Computed values

AlNb₄O₁₆V₃ [Pmm2, No. 25] by r²SCAN+U → largest atomic moment 1.52 μB, magnetisation 0.00 T, lead of parallel spins over the best other order -2 meV per magnetic atom
La₃Nb₃O₁₄Sr₂ [C2, No. 5], gap: HSE06, wavelength: 193, period: 100, width: 30, height: 150 by r²SCAN with the gap of HSE06, with independent particles → film's refractive index n at 193 nm 2.38, film's extinction coefficient k at 193 nm 1.16
Al₂CN₂Si [Cmc2₁, No. 36] by r²SCAN → net magnetic moment 0.0 μB per atom
B₂NZr₂ [R3̄m, No. 166] by phonons alone in PBEsol, at 300 K → mean free path of electrons at 300 K 10.3 nm